DFT results

| formula | symmetry | system | method | remark | axial ⁹¹Zr hyperfine coupling b (A∥ = a + 2b) [MHz] |
|---|---|---|---|---|---|
| monoclinic ZrO₂ | P2₁/c, no. 14 | complex formed by a chlorine atom occupying an oxygen lattice site and a lanthanum atom occupying a zirconium lattice site, charge +1, spin 1/2, on the O site with 3 Zr at a mean 2.09 Å, about C1 symmetry, nucleus: Zr with 7 O at 2.06 to 2.26 Å, 2.26 Å from the atom with the most spin | r²SCAN on HSE06 geometries | this charge is never the stable one; the isotropic part lacks core polarization; in a test radical the isotropic part was over 25% off the all-electron value | 0.31 |